DFT results

At the r2SCAN+rVV10 level, a free-standing (100) film of 8 cation layers cut from tetragonal (P42/nmc) ZrO2 (indexed on a 3.6 × 3.6 × 5.2 Å cell, with 1 × (O replaced by 2 F) on each face per 37 Å² cell) (remark: not checked against measurements) shows a parent bulk phase energy with the monoclinic (P21/c) bulk set to zero of 60.9 meV per cation.
At the one-shot HSE06 on r2SCAN+rVV10 orbitals and geometries level, a free-standing (112) slab of tetragonal (P42/nmc) Hf<sub>0.5</sub>Zr<sub>0.5</sub>O<sub>2</sub> with 12 cation layers (indexed with a = 3.6 Å, b = 3.6 Å, c = 5.2 Å, alternating Hf/Zr layers, no adsorbates) (remark: not checked against measurements) shows a parent bulk phase energy with the monoclinic (P21/c) bulk set to zero of 125.9 meV per cation.
According to HSE06 on r2SCAN+rVV10 geometries, a free-standing (100) slab of tetragonal (P42/nmc) HfO<sub>2</sub> with 8 cation layers (top and bottom surfaces each with 1 × (3 O removed, 2 N put in their place) per 37 Å² in-plane cell, indices in the 3.6 × 3.6 × 5.2 Å basis) (remark: not checked against measurements) has a parent bulk phase energy with the monoclinic (P21/c) bulk set to zero of 154.7 meV per cation.